When SnMgAg4Te4 [P4mm] is calculated with HSEsol, the density ρ is 6.82 g/cm³.
When InPtLi2 [F-43m] is calculated with DFT-r2SCAN, the density ρ is 8.49 g/cm³, the energy relative to competing phases is -48 meV atom⁻¹, the E_coh is 3.44 eV atom⁻¹ and the electronic DOS g(EF) is 0.34 per eV per atom.
We ran DFT-r2SCAN on Fe2SrO6 [P-31m] and found that its heat of formation is -1.8 eV atom⁻¹.
When MnBeMgO4 [Pnma] is calculated with r2SCAN+U, the heat of formation is -2.6 eV atom⁻¹.
We ran DFT-r2SCAN on CoNaGeO4 [P2/m] and found that its heat of formation is -1.7 eV atom⁻¹.
When Nb3CrS6 [P6_322] is calculated with r2SCAN+rVV10, the heat of formation is -1.3 eV atom⁻¹.
We ran r2SCAN+U+rVV10 on TiMnBr5 [C222_1] and found that its density ρ is 4.36 g/cm³ and its energy relative to competing phases is 46 meV atom⁻¹.
When Co3SeO9H5 [Cm] is calculated with r2SCAN+U (remark: the magnetic order is undecided), the maximum atomic magnetic moment μ_max is 2.63 Bohr magnetons, the net magnetization is 0.41 T and the energy advantage of parallel spin alignment over the best alternative arrangement is 0.0 meV per magnetic atom.
When NiMgGeO4 [Imma] is calculated with r2SCAN+U, the calculated smallest direct gap is 4.07 eV.
When Sr2FeCuAs2F2 [Pccm] is calculated with DFT-r2SCAN, the density ρ is 5.48 g/cm³ and the E_coh is 4.49 eV atom⁻¹.
When RuCo2Ca2Ge5 [Ibam] is calculated with DFT-r2SCAN, the heat of formation is -0.4 eV atom⁻¹.
We ran DFT-PBE on cadmium tin arsenide (CdSnAs2) [Pna2_1] and found that its heat of formation is -0.1 eV atom⁻¹. In the lab, CdSnAs2 (I-42d) shows a formation enthalpy of -60.7 kJ/mol.